Simulation summary

Tl2PbS2 (P-3m1); r2SCAN+rVV10; V/N: 28.6 Å3/atom
MoOF2 (Immm); r2SCAN+U+rVV10; V/N: 12.9 Å3/atom